Calculated properties

We ran DFT-PBEsol on ordered CdSe₀.₅Te₀.₅ [R3m, #160] ((0001) biaxial strain, ε = -2.4%) (remark: doubtful) and found that its energy relative to the unstrained structure is 9.384 meV/atom.
When ordered Sn₀.₅Ge₀.₅ [I4̄m2, #119] (+2.4% [110] uniaxial strain) is calculated with PET-OMAD-S (machine-learned potential), the energy relative to the unstrained structure is 2.811 meV/atom and the stress along the uniaxial loading direction (positive for tension) is 1.666 GPa.
When Li₃LaBi₂ [P3̄m1, #164] ((0001) biaxial strain, ε = -1%) is calculated with PET-OMat-S (machine-learned potential), the energy relative to the unstrained structure is 1.293 meV/atom and the average in-plane stress (σxx + σyy)/2 (tensile > 0) is -0.861 GPa.
We ran PET-OMat-S (machine-learned potential) on ordered Mg₀.₇₅Cd₀.₂₅O [Pm3̄m, #221] ((001) biaxial strain, ε = -1%) and found that its energy relative to the unstrained structure is 1.736 meV/atom and its average in-plane stress (σxx + σyy)/2 (tensile > 0) is -2.590 GPa.
When In2GeSiO7 [Cm] (-1.5% biaxial strain in the (001) plane) is calculated with PET-MAD-S 1.6+D3(BJ) (machine-learned potential), the energy relative to the unstrained structure is 2.880 meV/atom and the average in-plane stress (σxx + σyy)/2 (tensile > 0) is -2.430 GPa.
We ran GFN1-xTB (tight binding) on ordered Ga₀.₇₅Al₀.₂₅N [P4̄3m, #215] (under uniaxial strain of +1% in the [111] direction, other dimensions fixed) and found that its energy relative to the unstrained structure is 0.749 meV/atom and its stress along the uniaxial loading direction (positive for tension) is 1.849 GPa.
We ran PET-MAD-S 1.6 (machine-learned potential) on Sr₂ZrTiO₆ [I4/m, #87] ((100)-plane biaxial strain: +1.5%, cell clamped out of plane) and found that its energy relative to the unstrained structure is 6.992 meV/atom and its average in-plane stress (σxx + σyy)/2 (tensile > 0) is 5.575 GPa.
We ran DFT-PBE on K₂SnTe₃ [Cmce, #64] ((010) biaxial strain, ε = -2.25%) and found that its energy relative to the unstrained structure is 4.431 meV/atom and its average in-plane stress (σxx + σyy)/2 (tensile > 0) is -0.803 GPa.